Within r2SCAN meta-GGA, Cu₂GeLaSi in I4mm is found to have a resistivity ρ at 300 K of 14.2 μΩ cm. C₂Ge₂Pb₅Sn in R3m was studied in DFT (PBEsol), where its mean atomic volume equals 24.8 Å3/atom. Se₂Zr₃ in I4/mmm was studied in r²SCAN+rVV10, where its mean atomic volume equals 21.7 Å3/atom. Within BEEF-vdW, PbB2SO2F2 in Cm (remark: doubtful) is found to have a directionally averaged hole effective mass (harmonic mean) of 1.319 m₀. ZnAl2SnBi4 in I-42m was studied in r2SCAN meta-GGA, where its heat of formation equals 0.03 eV atom⁻¹. Bi3SbO2Te4 in Cm was studied in DFT (PBEsol) (remark: doubtful), where its mean high-frequency relative permittivity equals 21.60 and its direction-averaged n(0) equals 4.647. Within MACE-MPA-0 (machine-learned potential), PdPt₆Ti in P4/mmm is found to have a bulk modulus B_0 of 238 GPa. Al₃NiTa₂ in P6₃/mmc was studied in HSE06 hybrid DFT, where its mean atomic volume equals 14.6 Å3/atom. Within SevenNet-l3i5 (machine-learned potential), 10H-ZnS in P63mc (-1.6% biaxial strain in the (0001) plane) is found to have a strain-induced change in total energy of 4.626 meV atom⁻¹ and a mean biaxial stress (tension positive) of -2.336 GPa. Within DFT (PBEsol), F₂MgSSr in P4mm is found to have a lowest optical-branch frequency at the BZ center (negative for an imaginary mode) of 130.5 cm⁻¹, an average lattice thermal conductivity at 300 K of 6.811 W/m-K, a lattice thermal conductivity κ_⊥ (normal to c) at 300 K of 7.468 W/m-K, a lattice contribution to the c-axis thermal conductivity at 300 K of 5.497 W/m-K, a Tr(κ_L)/3 at 300 K with zero isotopic mass variance of 6.848 W/m-K and a mean high-frequency relative permittivity of 3.315. Cd₂K₂SnTe₄ in C2/m was studied in DFT-LDA, where its computed bandgap energy equals 0.72 eV. O₄PRb₂Tl in I-42m was studied in HLE16, where its m_e* equals 3.02 m₀. ordered Si₀.₅Ge₀.₅ in P-3m1 (+1.5% biaxial strain in the (0001) plane, other dimensions held) was studied in GFN1-xTB (tight binding), where its strain-induced change in total energy equals 5.797 meV atom⁻¹ and its mean biaxial stress (tension positive) equals 2.584 GPa. Within DFT-LDA, CrGe in P213 (+1.5% biaxial strain in the (001) plane) is found to have a total magnetic moment per atom of 0.40 μB per atom. Within mBEEF, Al₂GaP₂Sb in Imm2 is found to have a directionally averaged hole effective mass (harmonic mean) of 0.253 m₀. Hf2ZrSe4Te2 in P3m1 was studied in HSE06 hybrid DFT (remark: doubtful: it includes the strain energy of another functional's geometry), where its heat of formation equals -1.35 eV atom⁻¹. Within HSE06 hybrid DFT, Co₂LaSi₂Zr in P-3m1 is found to have a lowest optical-branch frequency at the BZ center (negative for an imaginary mode) of 90.21 cm⁻¹. Within DFT-LDA, herzenbergite (SSn) (-0.75% uniaxial strain along [010]) (remark: doubtful: it relaxed to a cell whose proportions differ from the given one's by over 8%) is found to have a lowest optical-branch frequency at the BZ center (negative for an imaginary mode) of 39.23 cm⁻¹. Within DSH, Ba₃Ca₄O₇ in Immm is found to have a computed bandgap energy of 5.33 eV. AlGaTe₃ in R32 was studied in PET-OMAD-S (machine-learned potential) (remark: without LO-TO splitting), where its highest phonon wavenumber at q = 0 (without LO–TO splitting) equals 258 cm⁻¹. Within N12, Al₂AsGaN₂ in P2₁ is found to have a m_e* of 0.39 m₀. Within SOGGA, Cu₄PdZn₃ in Im-3m (remark: doubtful: the cell and its end members may not have kept one structure) is found to have an energy relative to the composition-weighted average of PdCu and ZnCu in their Pm-3m forms of -36.75 meV atom⁻¹. MoN₂V in Pnnm (on the lattice of NbMoN2) was studied in OFR2, where its density of electronic states g(E) within roughly 0.2 eV on either side of the Fermi level equals 0.564 states/eV per atom. Within DFT-LDA, CrS2 in Pa-3 is found to have a total magnetic moment per atom of 0.69 μB per atom.